Computed values

1. AlN(0001), with NH2 on three in four of the top Al atoms and NH3 on the rest, after replacing 6.0 NH2 per nm² by Br, 1.00 nm² cell: r2SCAN+rVV10 (remark: a rebuilt layer, which a real surface needn't reach; from a provisional projection; the polar slab has an unscreened field) mean ICOHP of the intact back bonds to N before the modification (surface Al bonded to 1 Br of the added atoms) -5.57 eV, mean ICOHP of the intact back bonds to N after the modification (surface Al bonded to 1 Br of the added atoms) -5.76 eV
2. β-Si3N4(10-10) slab whose bare face has undergone 4.5 (2 N → 3 O) substitutions per nm², periodic surface cell, 1.32 nm² in area: r2SCAN+rVV10 (remark: a rebuilt layer, which a real surface needn't reach; from a provisional projection; the slab may be too thin) mean ICOHP of the intact back bonds to N before the modification (surface Si bonded to 1 O of the added atoms) -8.53 eV, mean ICOHP of the intact back bonds to N after the modification (surface Si bonded to 1 O of the added atoms) -8.17 eV
3. slab of GaN(0001) passivated with NH2 on ¾ of its uppermost Ga atoms and NH3 on the remaining ¼, after one-for-one replacement of NH2 by F to a coverage of 8.6 F/nm², periodic surface cell, 1.05 nm² in area: r2SCAN+rVV10 (remark: from a provisional projection; the polar slab has an unscreened field) mean ICOHP of the intact back bonds to N before the modification (surface Ga bonded to 1 F of the added atoms) -5.63 eV, mean ICOHP of the intact back bonds to N after the modification (surface Ga bonded to 1 F of the added atoms) -5.68 eV
4. TaN(100) slab (cubic polymorph), initially bare, with O surface coverage of 10.4 atoms per square nanometre, periodic surface cell, 0.77 nm² in area: r2SCAN+rVV10 (remark: a rebuilt layer, which a real surface needn't reach; from a provisional projection; r2SCAN+rVV10's magnetism here may be an artefact; the slab may be too thin; the starting surface has a lower form) mean ICOHP of the intact back bonds to N before the modification (surface Ta bonded to 2 O of the added atoms) -3.92 eV, mean ICOHP of the intact back bonds to N after the modification (surface Ta bonded to 2 O of the added atoms) -4.52 eV